Simulation summary

According to r2SCAN+rVV10 with HSE06 band edges, a film of trinickel silicide (110) on cubic hafnium oxide (110) (remark: this method failed a lab check: a barrier's change between two metals on one substrate) has an n-SBH of 2.07 eV and a p-SBH of 3.36 eV.

At the r2SCAN with HSE06 band edges level, hafnium nitride/H-terminated diamond(100) (remark: this method failed its lab check) shows an n-SBH of 2.99 eV and a p-SBH of 2.30 eV.

At the r2SCAN with hybrid band edges level, the Be$_{0.7}$La$_{0.3}$O$_{1.15}$/4H-SiC interface (remark: a learned potential made the glass; this method failed a lab check: barrier for electrons) shows an electron injection barrier of 1.418 eV.

According to r2SCAN with hybrid band edges, amorphous Si0.6Hf0.4O2 on GaN (remark: a learned potential made the glass; this method failed a lab check: barrier for electrons) has an electron injection barrier of 3.202 eV.

At the r2SCAN+rVV10 with HSE06 band edges level, a film of HoHg(110) on indium antimonide (110) (remark: this method failed a lab check: a barrier's change between two metals on one substrate; 4f levels left out) shows an n-SBH of -0.24 eV and a p-SBH of 0.33 eV.

At the r2SCAN+rVV10 with HSE06 band edges level, a film of niobium arsenide (101) on cubic cadmium selenide (110) (remark: this method failed a lab check: a barrier's change between two metals on one substrate) shows an n-SBH of -0.14 eV and a p-SBH of 1.53 eV.

At the r2SCAN+rVV10 with HSE06 band edges level, a film of tantalum hemicarbide (01-11) on gallium phosphide (110) (remark: this method failed a lab check: a barrier's change between two metals on one substrate) shows an n-SBH of 0.71 eV and a p-SBH of 1.51 eV.

According to r2SCAN with hybrid band edges, the praseodymium disilicate/gallium phosphide interface (remark: a learned potential made the glass; this method failed its lab check; 4f levels left out) has an electron injection barrier of 2.136 eV and a hole injection barrier of 2.391 eV.

According to r2SCAN with HSE06 band edges, silver/gallium antimonide (110) (remark: this method failed a lab check: a barrier's change between two contacts on one III–V crystal; this method failed a lab check: a barrier's change between two nitrides or other such compounds on Si or Ge) has an n-SBH of 0.41 eV and a p-SBH of 0.12 eV. In experiments on Ag on GaSb, the Schottky barrier for electrons is 0.45 eV (300 K, n-type; average where reported values spread).

At the r2SCAN+rVV10 with HSE06 band edges level, a film of IrGe(001) on cadmium diphosphide (100) (remark: this method failed a lab check: a barrier's change between two metals on one substrate) shows an n-SBH of 0.99 eV and a p-SBH of 1.13 eV.

According to r2SCAN with HSE06 band edges, YAu/gallium arsenide (100) (remark: this method failed its lab check) has an n-SBH of 0.13 eV and a p-SBH of 1.09 eV.

At the r2SCAN+rVV10 with HSE06 band edges level, P21/m HfTe3(001) on I4/m Ga2Te5(121) (remark: this method failed a lab check: a barrier's change between two metals on one substrate) shows an n-SBH of 0.93 eV and a p-SBH of 0.57 eV.

According to r2SCAN+rVV10 with HSE06 band edges, a film of platinum monogermanide (011) on tin dioxide (101) (remark: this method failed a lab check: a barrier's change between two metals on one substrate) has an n-SBH of -0.09 eV and a p-SBH of 2.94 eV.

At the r2SCAN+rVV10 with HSE06 band edges level, a film of nickel disilicide (111) on strontium zinc oxide (001) (remark: this method failed a lab check: a barrier's change between two metals on one substrate) shows an n-SBH of -0.05 eV and a p-SBH of 3.91 eV.

According to r2SCAN+rVV10 with HSE06 band edges, P63/mmc Zr(0001) on P63/m Si3N4(10-10) (remark: this method failed a lab check: a barrier's change between two metals on one substrate) has an n-SBH of 3.07 eV and a p-SBH of 2.72 eV.

According to r2SCAN with HSE06 band edges, Y$_3$Ge$_5$/gallium nitride (10-10) (remark: this method failed its lab check) has an n-SBH of 0.90 eV and a p-SBH of 2.25 eV.

According to r2SCAN+rVV10 with HSE06 band edges, monolayer WSi2N4 on Rh(111) (remark: this method failed a lab check: a barrier's change between two contacts, against spectra) has an n-SBH of 1.375 eV and a p-SBH of 1.32 eV.

At the r2SCAN level, NiGe(101)/Ge(111) interface with interstitial Cl (1.79 x 10^14 cm^-2) (remark: another sort of site lies lower; the Fermi level reaches a band edge; a lone dopant may differ; an idealized interface; this method failed its lab check) shows a Φ$_{Bn}$ of 0.36 eV and a p-type SBH of 0.00 eV.

At the r2SCAN+rVV10 with HSE06 band edges level, monolayer MoTe2 on TaSe2 (remark: this method failed a lab check: a barrier's change between two contacts, against spectra) shows an n-SBH of 1.35 eV and a p-SBH of 0.025 eV.

At the r2SCAN with HSE06 band edges level, cadmium/zinc telluride (001) (remark: this method failed a lab check: a barrier's change between two contacts on one III–V crystal; this method failed a lab check: a barrier's change between two nitrides or other such compounds on Si or Ge) shows an n-SBH of 1.15 eV and a p-SBH of 0.81 eV.

According to r2SCAN+rVV10 with HSE06 band edges, Pnma SrRuO3(010) on Fm-3m Ba2MgWO6(100) (remark: this method failed a lab check: a barrier's change between two metals on one substrate) has an n-SBH of 1.45 eV and a p-SBH of 2.84 eV.

At the r2SCAN+rVV10 with HSE06 band edges level, iron(110) on a strontium fluoride (111) substrate shows an n-SBH of 3.12 eV.

At the r2SCAN+rVV10 with HSE06 band edges level, monolayer MoSSe (S side down) on graphite (remark: this method failed a lab check: a barrier's change between two contacts, against spectra) shows an n-SBH of 0.198 eV and a p-SBH of 1.749 eV.

At the r2SCAN with HSE06 band edges level, Hf$_2$Au/aluminum arsenide (001) (remark: this method failed its lab check) shows an n-SBH of 0.73 eV and a p-SBH of 1.26 eV.